First-principles data

formula, space group, theory, formation energy referenced to the Pmm2 phases of InAlAsBi and InAlPBi [meV atom⁻¹]
orthorhombic ordered InAlAs₀.₇₅P₀.₂₅Bi, Imm2, DFT (PBEsol), 0.950